According to r2SCAN molecular dynamics, the recoil ejection of Hf from the surface of amorphous HfO₂ with 6.7 OH per nm², then with OH replaced by Br at 3.3 per nm² (kick along the outward normal to the Hf atom, which has 5 Hf-O and 2 Hf-Br bonds to the surface and lies 3.55 Å below the highest atom, 1.19 nm² cell at 0 K) (remark: not checked against measurements; may be off, as the trajectory didn't conserve energy well; it probably has to squeeze past another atom; a learned potential made the glass) has a threshold recoil energy (at which the Hf leaves as HfBrO(OH)) of 21.4 eV. According to r2SCAN molecular dynamics, the recoil ejection of AlF from the surface of OH-terminated a-Al₂O₃, reconstructed, with 5.4 F/nm² substituted for OH (kick along the outward normal to the group AlF as a whole with ligands that it shared with its neighbours, which has 3 Al-O and 1 F-Al bonds to the surface and whose Al lies 2.24 Å below the highest atom, 1.11 nm² cell at 0 K) (remark: not checked against measurements; a learned potential made the glass; the threshold for a recoil of one of its atoms alone could be quite different) has a threshold recoil energy (at which the Al leaves as AlFO) of 20.9 eV. At the r2SCAN molecular dynamics level, the recoil ejection of Si from the surface of initially bare Si(100), with buckled dimers (p(2×2)), then modified (added Cl: 10.2 per nm²) (kick along the outward normal to the Si atom and not to its ligands, which has 1 Si-Si and 3 Si-Cl bonds to the surface or its ligands and lies 1.03 Å below the highest atom, 1.18 nm² cell at 0 K) (remark: this method missed its lab check on differences between elements' cohesive energies; it passes close to another atom) shows a threshold recoil energy (at which the Si leaves as SiCl3) of 4.23 eV. According to r2SCAN molecular dynamics, the recoil ejection of S from the surface of initially clean Mo(100) with 7.6 S atoms added per nm² (kick along the outward normal to the S atom, which has 5 S-Mo bonds to the surface and is outermost, 0.79 nm² cell at 0 K) (remark: this method missed its lab check on differences between elements' cohesive energies) has a threshold recoil energy of 5.71 eV and a ratio of the threshold recoil energy to the frozen-atom removal energy of 1.03. According to r2SCAN molecular dynamics, the recoil ejection of Cl from the surface of initially clean Al(111) with 1.2 Cl atoms added per nm² (kick along the outward normal to the Cl atom, which has 1 Cl-Al bond to the surface and is outermost, 0.83 nm² cell at 0 K) (remark: this method missed its lab check on differences between elements' cohesive energies; the fragment may still share charge with the slab where its flight was stopped) has a threshold recoil energy of 4.58 eV and a ratio of the threshold recoil energy to the frozen-atom removal energy of 1.29. At the r2SCAN molecular dynamics level, the recoil ejection of F from the surface of fluorinated bixbyite In2O3(111), with 10.1 F per nm² (kick along the outward normal to the F atom, which has 1 F-In bond to the surface and is outermost, 1.78 nm² cell at 0 K) (remark: not checked against measurements) shows a threshold recoil energy of 4.22 eV and a ratio of the threshold recoil energy to the frozen-atom removal energy of 0.98.